formula & space group & case & functional & remark & result & lab value \\
\hline
MgTe & #160 & - & r2SCAN+D4 & - & computed band gap 3.2 eV & MgTe (phase not stated): band gap 3.49 eV \\
AgCu$_2$Ta & #139 & in the TaRuCu$_2$ lattice & vdW-DF & - & density of states within about 0.2 eV of the Fermi level 1.025 states/eV per atom; mean Fermi velocity 2.815 10⁵ m/s & - \\
Mg2Pd2Al & Immm & +1.5% uniaxial strain along [001], other dimensions held & GGA-PBEsol & without LO-TO splitting & highest zone-center phonon 373 cm⁻¹ & - \\
F$_6$TiZn & #225 & +3% equibiaxial strain in (001), other strain components zero & GGA-PBEsol & without LO-TO splitting & highest zone-center phonon 621 cm⁻¹ & - \\
Cd$_3$S$_5$Zn$_2$ & #119 & - & LDA & - & formation energy -0.8 eV per atom & - \\
ZrAuPb & P-6m2 & - & r²SCAN & - & density 12.52 g/cm³; mean distance to the nearest neighbour 2.888 Å; lattice constant a 4.753 Å; lattice constant c 6.718 Å; mean distance from the Pb site to its 3 nearest neighbours 2.769 Å & - \\
MgZn2S3 & P63mc & - & r²SCAN & - & density 3.376 g/cm³; mean distance to the nearest neighbour 2.352 Å; lattice constant a 3.871 Å; lattice constant c 19.04 Å; mean distance from the Mg site to its 4 nearest neighbours 2.415 Å & - \\
In$_4$IrNi & #123 & - & LDA & - & computed band gap 0.0 eV & - \\